Calculated properties

- orthorhombic LaY2Mg3Pt3 (space group #38): r²SCAN C44 25.1 GPa, C55 39.2 GPa, C66 30.9 GPa
- trigonal LiInPaCl6 (space group #163): r2SCAN+rVV10 Cl 3p electron count per atom (filled states) 5.4, occupied Cl 3p band center relative to the valence band maximum -4.16 eV
- tetragonal La4YSe5 (space group #87): r2SCAN+rVV10 colour parameter L* 61, CIELAB a* 4, CIELAB b* (+ yellow, − blue) 23, CIELAB chroma C* 24
- monoclinic Ti4Ta2Al3N3 (space group #15): r²SCAN minimum titanium–nitrogen bond distance d_min 2.08 Å, minimum tantalum–nitrogen bond distance d_min 2.12 Å, minimum tantalum–aluminum bond distance d_min 2.82 Å
- orthorhombic SrPtP2O7 (space group #74): r²SCAN a-axis hole effective mass 0.17 m_0
- monoclinic C13H13NOS (space group #4): r2SCAN+rVV10 minimum carbon–hydrogen bond distance d_min 1.08 Å, minimum carbon–oxygen bond distance d_min 1.22 Å, first-neighbor distance r(C–C) 1.34 Å, minimum carbon–nitrogen bond distance d_min 1.38 Å, minimum carbon–sulfur bond distance d_min 1.77 Å
- La12Ru6Sn (space group Im-3): r²SCAN bare conduction-electron plasma energy E_p 2.15 eV, lowest bulk plasmon energy 10.94 eV, −ε′/ε″ (633 nm) 0.13, total solar absorptance of an opaque surface 41 %, VLT (10 nm film) 21 %, mean imaginary part of the interband dielectric function from 800 to 2500 nm 37
- cubic Hf6AuIn (space group #200): r²SCAN first-neighbor distance r(Hf–Hf) 2.71 Å, minimum hafnium–gold bond distance d_min 3.07 Å, minimum hafnium–indium bond distance d_min 3.09 Å
- monoclinic ScPaSe4 (space group #12): r2SCAN+rVV10 hull distance 22 meV atom⁻¹, cohesive energy (E_coh) 5.32 eV atom⁻¹, density 5.82 g/cm3, E_form (SOC) -1.688 eV atom⁻¹
- monoclinic Pd4AuAs (space group #12): r²SCAN interband contribution to ε_2 at 3 eV 11, interband contribution to ε_2 at 5 eV 6.6
- monoclinic LaBrCl2 (space group #11): r2SCAN+rVV10 volume 28 Å³ per atom
- K5H3F2 (space group C2/m): r²SCAN hull distance 6 meV atom⁻¹, cohesive energy (E_coh) 2.64 eV atom⁻¹, density 1.90 g/cm3
- orthorhombic Ra5Po4S (space group #71): r2SCAN+rVV10 main component V_zz of the EFG tensor at S -1.64 ×10²¹ V/m², sulfur electric field gradient (EFG) asymmetry parameter 0.99, magnitude of C_Q(S) 2.75 MHz, maximum sulfur nuclear quadrupole resonance (NQR) frequency 1.58 MHz
- tetragonal RuPt8 (space group #139): r²SCAN formation energy from the elements 0.0 eV atom⁻¹
- monoclinic Sc3Hf2N4 (space group #12): r²SCAN C44 145 GPa, C55 130 GPa, C66 106 GPa, C15 32.5 GPa, C25 -4.0 GPa, C35 13.5 GPa
- tetragonal SrLa2Ag3 (space group #123): r²SCAN σ_abs/V for a small spherical nanoparticle in water at λ = 400–700 nm 30 μm²/μm³, σ_abs/V for a small spherical nanoparticle in water at λ = 700–1350 nm 8.6 μm²/μm³